Calculated properties

compound; space group; method; remark; highest phonon wavenumber at q = 0 (without LO–TO splitting) [cm^-1]
magnesium antimonate; P42/mnm, No. 136; r2SCANh; without LO-TO splitting; 823